According to PBEsol (partly with r²SCAN force constants) + T-matrix and Boltzmann transport, the Li$_{\mathrm{C}}$ defect in 3C-SiC (F-43m) (charge state +3, off-site Li (interstitial–vacancy-like), free-carrier scattering neglected, defect concentration 1×10²⁰ cm⁻³) (remark: the same calculation in r2SCAN missed its lab check on dopants that give free carriers; may not be converged in the phonon mesh; from a small supercell, whose images affect the defect strongly) has a κ$_{lat}$ at room temperature with the defects modeled as pure mass disorder of 475 W/mK. According to PBEsol (partly with r²SCAN force constants) + T-matrix and Boltzmann transport, the B$_{\mathrm{P}}$ defect in zinc-blende GaP (F-43m) (q = -2, defect density 1×10²⁰ cm⁻³, without phonon-carrier scattering) (remark: the same calculation in r2SCAN missed its lab check on dopants that give free carriers) has a κ$_{lat}$ at room temperature with the defects modeled as pure mass disorder of 89.6 W/mK. At the HSE06 (partly with r²SCAN force constants) + T-matrix and Boltzmann transport level, the C$_{\mathrm{Al}}$ defect in α-Al$_{2}$O$_{3}$ (neutral charge state, 1 unpaired electron, off-center C, directionally averaged) (remark: the same calculation in r2SCAN missed its lab check; leaves out scattering by the defect's spin or reorientation) shows a κ$_{lat}$(300 K) at a defect concentration of 1×10¹⁷ cm⁻³ of 37.3 W/mK, a phonon heat conductivity for 1 × 10¹⁸ defects per cubic centimetre at room temperature of 37.2 W/mK, a lattice thermal conductivity κ$_{l}$ (300 K, 1e19 defects/cm³) of 36.5 W/mK, a lattice thermal conductivity at room temperature for a defect concentration of 1 × 10²⁰ cm⁻³ of 31.3 W/mK and a lattice thermal conductivity κ$_{L}$ (300 K, 1e21 defects/cm³) of 19.0 W/mK. According to HSE06 (partly with r²SCAN force constants) + T-matrix and Boltzmann transport, W on Al's site in zinc-blende AlAs (F-43m) (charge +1, 2 unpaired electrons, no free-carrier scattering, 1e20 defects/cm³) (remark: the same calculation in r2SCAN missed its lab check on dopants that give free carriers; the defect's scattering is probably a little low; leaves out scattering by the defect's spin or reorientation) has a lattice thermal conductivity κ$_{L}$ at room temperature including only the force-constant perturbation of the defect of 66.9 W/mK. At the r²SCAN + T-matrix and Boltzmann transport level, the Ta$_{\mathrm{In}}$ defect in cubic InP (F-43m) (q = +2, defect density 1×10²⁰ cm⁻³, without phonon-carrier scattering) (remark: this method missed its lab check on dopants that give free carriers; the defect's scattering is probably a little low) shows a lattice thermal conductivity κ$_{L}$ at room temperature for a boundary mean free path of 20 nm of 3.61 W/mK, a lattice thermal conductivity κ$_{L}$ at room temperature for a boundary mean free path of 100 nm of 7.63 W/mK and a lattice thermal conductivity κ$_{L}$ at room temperature for a boundary mean free path of 1000 nm of 14.5 W/mK. According to PBEsol (partly with r²SCAN force constants) + T-matrix and Boltzmann transport, the Cl$_{\mathrm{N}}$ defect in wurtzite GaN (P6$_{3}$mc) (q = +2, defect density 1×10²⁰ cm⁻³, without phonon-carrier scattering) (remark: the same calculation in r2SCAN missed its lab check on dopants that give free carriers; the defect's scattering is probably a little low) has an in-plane (⊥ c) lattice thermal conductivity at room temperature of 116 W/mK and a κ$_{L}$ ∥ c at room temperature of 112 W/mK. According to HSE06 (partly with r²SCAN force constants) + T-matrix and Boltzmann transport, the Pd$_{\mathrm{In}}$ defect in bixbyite In$_{2}$O$_{3}$ (Ia-3) (In position of site symmetry S$_{6}$, defect charge +1, electron-phonon scattering not included) (remark: the same calculation in r2SCAN missed its lab check on dopants that give free carriers; the defect's scattering is probably a little low) has a κ$_{lat}$(300 K) at a defect concentration of 1×10¹⁷ cm⁻³ of 12.8 W/mK, a phonon heat conductivity for 1 × 10¹⁸ defects per cubic centimetre at room temperature of 12.7 W/mK, a lattice thermal conductivity κ$_{l}$ (300 K, 1e19 defects/cm³) of 12.7 W/mK, a lattice thermal conductivity at room temperature for a defect concentration of 1 × 10²⁰ cm⁻³ of 12.2 W/mK and a lattice thermal conductivity κ$_{L}$ (300 K, 1e21 defects/cm³) of 9.46 W/mK. According to PBEsol (partly with r²SCAN force constants) + T-matrix and Boltzmann transport, Cr on B's site in cubic BAs (F-43m) (neutral, 3 unpaired electrons) (remark: the same calculation in r2SCAN missed its lab check; leaves out scattering by the defect's spin or reorientation; from a small supercell, whose images affect the defect strongly; rough, as an atom is too loosely held to be harmonic) has a κ$_{lat}$(300 K) at a defect concentration of 1×10¹⁷ cm⁻³ of 1200 W/mK, a phonon heat conductivity for 1 × 10¹⁸ defects per cubic centimetre at room temperature of 960 W/mK, a lattice thermal conductivity κ$_{l}$ (300 K, 1e19 defects/cm³) of 365 W/mK, a lattice thermal conductivity at room temperature for a defect concentration of 1 × 10²⁰ cm⁻³ of 61.6 W/mK and a lattice thermal conductivity κ$_{L}$ (300 K, 1e21 defects/cm³) of 8.10 W/mK. At the r²SCAN + T-matrix and Boltzmann transport level, the As$_{\mathrm{i}}$ defect in rock-salt MgO (q = +3, defect density 1×10²⁰ cm⁻³, without phonon-carrier scattering) (remark: this method missed its lab check on dopants that give free carriers; the defect's scattering is probably a little low) shows a lattice thermal conductivity κ$_{L}$ at room temperature for a boundary mean free path of 20 nm of 12.6 W/mK, a lattice thermal conductivity κ$_{L}$ at room temperature for a boundary mean free path of 100 nm of 17.4 W/mK and a lattice thermal conductivity κ$_{L}$ at room temperature for a boundary mean free path of 1000 nm of 22.4 W/mK. According to PBEsol (partly with r²SCAN force constants) + T-matrix and Boltzmann transport, interstitial F in wurtzite ZnO (P63mc) (charge -1, no free-carrier scattering, 1e20 defects/cm³) (remark: the same calculation in r2SCAN missed its lab check on dopants that give free carriers; the defect's scattering is probably a little low) has an in-plane (⊥ c) lattice thermal conductivity at room temperature of 35.0 W/mK and a κ$_{L}$ ∥ c at room temperature of 38.5 W/mK. According to r²SCAN + T-matrix and Boltzmann transport, the P$_{\mathrm{O}}$ defect in β-Ga$_{2}$O$_{3}$ (3-fold O site (bonded to 2 tetrahedral Ga), q = -1, off-site P, without phonon–carrier scattering, defect density 1e20 cm⁻³, orientational average) (remark: this method missed its lab check on dopants that give free carriers) has a κ$_{lat}$ at room temperature with the defects modeled as pure mass disorder of 18.5 W/mK. At the r²SCAN + T-matrix and Boltzmann transport level, the P$_{\mathrm{In}}$ defect in ZnInGaO$_{4}$ (R3m) (ordered structure, charge state +2, phonon-carrier scattering neglected, defect concentration 1×10²⁰ cm⁻³, directionally averaged) (remark: this method missed its lab check on dopants that give free carriers; the defect's scattering is probably a little low; the real, disordered material conducts heat much less well) shows a lattice thermal conductivity κ$_{L}$ at room temperature including only the force-constant perturbation of the defect of 20.7 W/mK. At the PBEsol (partly with r²SCAN force constants) + T-matrix and Boltzmann transport level, the N$_{\mathrm{i}}$ defect in diamond (C) (charge state +1, free-carrier scattering neglected) (remark: the same calculation in r2SCAN missed its lab check on dopants that give free carriers; from a small supercell, whose images affect the defect strongly; the force constants are rough) shows a κ$_{lat}$(300 K) at a defect concentration of 1×10¹⁷ cm⁻³ of 2300 W/mK, a phonon heat conductivity for 1 × 10¹⁸ defects per cubic centimetre at room temperature of 2190 W/mK, a lattice thermal conductivity κ$_{l}$ (300 K, 1e19 defects/cm³) of 1570 W/mK and a lattice thermal conductivity at room temperature for a defect concentration of 1 × 10²⁰ cm⁻³ of 662 W/mK. At the HSE06 (partly with r²SCAN force constants) + T-matrix and Boltzmann transport level, the B$_{\mathrm{N}}$ defect in wurtzite AlN (P6$_{3}$mc) (-2 charge state, 1 × 10²⁰ defects per cm³, excluding scattering by free carriers, isotropic average) (remark: the same calculation in r2SCAN missed its lab check on dopants that give free carriers; the defect's scattering is probably a little low; the change in the bonds probably reaches beyond the atoms calculated) shows a lattice thermal conductivity κ$_{L}$ at room temperature for a boundary mean free path of 20 nm of 29.9 W/mK, a lattice thermal conductivity κ$_{L}$ at room temperature for a boundary mean free path of 100 nm of 66.1 W/mK and a lattice thermal conductivity κ$_{L}$ at room temperature for a boundary mean free path of 1000 nm of 118 W/mK. At the r²SCAN + T-matrix and Boltzmann transport level, the C$_{\mathrm{B}}$ defect in c-BN (q = +1, defect density 1×10²⁰ cm⁻³, without phonon-carrier scattering) (remark: this method missed its lab check on dopants that give free carriers; the defect's scattering is probably a little low) shows a lattice thermal conductivity κ$_{L}$ at room temperature including only the force-constant perturbation of the defect of 769 W/mK. According to PBEsol (partly with r²SCAN force constants) + T-matrix and Boltzmann transport, the N$_{\mathrm{O}}$ defect in monoclinic ZrO$_{2}$ (P2$_{1}$/c) (three-coordinate oxygen site, charge state -1, without electron-phonon scattering, orientationally averaged) (remark: the same calculation in r2SCAN missed its lab check on dopants that give free carriers; the defect's scattering is probably a little low; the host's anharmonic force constants fit less well than usual) has a κ$_{lat}$(300 K) at a defect concentration of 1×10¹⁷ cm⁻³ of 10.7 W/mK, a phonon heat conductivity for 1 × 10¹⁸ defects per cubic centimetre at room temperature of 10.7 W/mK, a lattice thermal conductivity κ$_{l}$ (300 K, 1e19 defects/cm³) of 10.7 W/mK, a lattice thermal conductivity at room temperature for a defect concentration of 1 × 10²⁰ cm⁻³ of 10.5 W/mK and a lattice thermal conductivity κ$_{L}$ (300 K, 1e21 defects/cm³) of 9.10 W/mK. At the r²SCAN + T-matrix and Boltzmann transport level, the Cl$_{\mathrm{O}}$ defect in wurtzite BeO (+1 charge state, 1 × 10²⁰ defects per cm³, excluding scattering by free carriers, isotropic average) (remark: this method missed its lab check on dopants that give free carriers) shows a κ$_{lat}$ at room temperature with the defects modeled as pure mass disorder of 238 W/mK. At the PBEsol (partly with r²SCAN force constants) + T-matrix and Boltzmann transport level, the H$_{\mathrm{Sb}}$ defect in GaSb-I (net charge -2, off-centre H in the optimised geometry, akin to an interstitial with an adjacent vacancy, scattering by mobile carriers omitted) (remark: the same calculation in r2SCAN missed its lab check on dopants that give free carriers; the defect's scattering is probably a little low; rough, as it's largely extrapolated to long waves; from a small supercell, whose images affect the defect strongly; the host's gap nearly or wholly closes in this functional; rough, as an atom is too loosely held to be harmonic) shows a lattice thermal conductivity κ$_{L}$ (300 K, 1e21 defects/cm³) of 1.71 W/mK. At the HSE06 (partly with r²SCAN force constants) + T-matrix and Boltzmann transport level, the Nb$_{\mathrm{Si}}$ defect in Si-I (Nb relaxes away from the ideal site, net defect charge +1, phonon scattering by carriers not included) (remark: the same calculation in r2SCAN missed its lab check on dopants that give free carriers; rough, as it's largely extrapolated to long waves; from a small supercell, whose images affect the defect strongly) shows a lattice thermal conductivity κ$_{L}$ (300 K, 1e21 defects/cm³) of 24.0 W/mK. According to PBEsol (partly with r²SCAN force constants) + T-matrix and Boltzmann transport, Sn on Si's site in beta-Si3N4 (P63/m) (charge -2, Sn relaxed off the site, like an interstitial beside a vacancy, no free-carrier scattering, averaged over directions) (remark: the same calculation in r2SCAN missed its lab check on dopants that give free carriers; the defect's scattering is probably a little low; rough, as it's largely extrapolated to long waves; this method makes the pure crystal's conductivity far too high) has a lattice thermal conductivity κ$_{L}$ (300 K, 1e21 defects/cm³) of 17.2 W/mK. At the PBEsol (partly with r²SCAN force constants) + T-matrix and Boltzmann transport level, the Ge$_{\mathrm{Sn}}$ defect in rutile SnO$_{2}$ (charge state 0, defect concentration 1×10²⁰ cm⁻³, orientational average) (remark: the same calculation in r2SCAN missed its lab check) shows a lattice thermal conductivity κ$_{L}$ at room temperature for a boundary mean free path of 20 nm of 10.1 W/mK, a lattice thermal conductivity κ$_{L}$ at room temperature for a boundary mean free path of 100 nm of 18.6 W/mK and a lattice thermal conductivity κ$_{L}$ at room temperature for a boundary mean free path of 1000 nm of 28.5 W/mK. According to HSE06 (partly with r²SCAN force constants) + T-matrix and Boltzmann transport, Li on Hf's site in monoclinic HfO2 (P21/c) (charge -3, no free-carrier scattering, 1e20 defects/cm³, averaged over directions) (remark: the same calculation in r2SCAN missed its lab check on dopants that give free carriers; the defect's scattering is probably a little low; the host's anharmonic force constants fit less well than usual; rough, as an atom is too loosely held to be harmonic) has a lattice thermal conductivity κ$_{L}$ at room temperature including only the force-constant perturbation of the defect of 8.36 W/mK. According to HSE06 (partly with r²SCAN force constants) + T-matrix and Boltzmann transport, the Pt$_{\mathrm{Ga}}$ defect in zinc-blende GaAs (q = -1, defect density 1×10²⁰ cm⁻³, without phonon-carrier scattering) (remark: the same calculation in r2SCAN missed its lab check on dopants that give free carriers; rough, as its electronic state depends on the k-points; the force constants are rough) has a κ$_{lat}$ at room temperature with the defects modeled as pure mass disorder of 27.5 W/mK. At the PBEsol (partly with r²SCAN force constants) + T-matrix and Boltzmann transport level, the Li$_{\mathrm{i}}$ defect in zinc-blende GeSi (ordered structure, +1 charge state, defect concentration 1×10²⁰ cm⁻³, electron-phonon scattering neglected) (remark: the same calculation in r2SCAN missed its lab check on dopants that give free carriers; the real, disordered material conducts heat much less well) shows a κ$_{lat}$ at room temperature with defect-induced IFC changes alone (defect mass set to zero) of 90.8 W/mK.